First-principles data

At the RPBE level, the MnP-type NiSi (100) surface in Pnma (10.2-Å-thick slab) shows a mean density of states in a window of roughly ±0.2 eV centred on EF of 0.395 states/eV per atom.

At the AM05 level, trigonal N3Sc2Y in P-3m1 shows a mean density of states in a window of roughly ±0.2 eV centred on EF of 0.033 states/eV per atom.

According to DFT-PBEsol, the (010) surface of TiNbSi4 in Amm2 (7.0 Å film) has a mean density of states in a window of roughly ±0.2 eV centred on EF of 0.513 states/eV per atom.

At the DFT-PBEsol level, a (111)-oriented slab of Rh (ca. 11 Å thick) shows a mean density of states in a window of roughly ±0.2 eV centred on EF of 1.532 states/eV per atom.

At the optB88-vdW level, the rock-salt NZr (110) surface (9.7-Å-thick slab) shows a mean density of states in a window of roughly ±0.2 eV centred on EF of 0.381 states/eV per atom.

According to DFT-PBE, the tetragonal HgRu2Si (110) surface in P4/mmm (4.1-Å-thick slab) has a mean density of states in a window of roughly ±0.2 eV centred on EF of 1.652 states/eV per atom.

At the rSCAN level, the orthorhombic GeNiPdSi (100) surface in Pmn21 (3.5-Å-thick slab) shows a mean density of states in a window of roughly ±0.2 eV centred on EF of 0.472 states/eV per atom.

According to DFT-r2SCAN, the orthorhombic Si2Zr (110) surface in Cmcm (7.1-Å-thick slab) has a mean density of states in a window of roughly ±0.2 eV centred on EF of 0.353 states/eV per atom.